Simulation summary

- ZnTe (zinc telluride) (F-43m), Cd atom occupying a Zn lattice site, 12.5% Cd-doped: DD-RSH-CAM computed largest energy gap near the Fermi level 2.341 eV, computed gap between the highest occupied and lowest unoccupied levels 2.341 eV; vs experiment: undoped ZnTe (F-43m): band gap = 2.26 eV (bulk)
- chalcopyrite CuBSe2: RS-DDH computed largest energy gap near the Fermi level 2.217 eV, computed gap between the highest occupied and lowest unoccupied levels 2.217 eV
- ZrSnPt2S8 (zirconium tin platinum sulfide) (P-3m1), neutral S vacancy (site 4 of 4), calculated in a cell of 36 atoms: HSE06+D3(BJ) computed largest energy gap near the Fermi level 0.619 eV, computed gap between the highest occupied and lowest unoccupied levels 0.619 eV
- KBaCoH6 (potassium barium cobalt hydride) (F-43m): HSE06 computed largest energy gap near the Fermi level 4.318 eV, computed gap between the highest occupied and lowest unoccupied levels 4.318 eV